First-principles data

* near-interface V_O–F defect in the SiO2/GaN(1-100) stack, at a depth of 0.7 Å in amorphous SiO2 from interface 1: r2SCAN (remark: one site in one model; not checked against measurements) binding energy (positive if bound) relative to interstitial F 3.2 Å into the amorphous SiO2 (Fermi level at the VBM of GaN) 4.92 eV, binding energy (positive if bound) relative to interstitial F 3.2 Å into the amorphous SiO2 (Fermi level at mid-gap of GaN) 3.22 eV, binding energy (positive if bound) relative to interstitial F 3.2 Å into the amorphous SiO2 (Fermi level at the CBM of GaN) 0.86 eV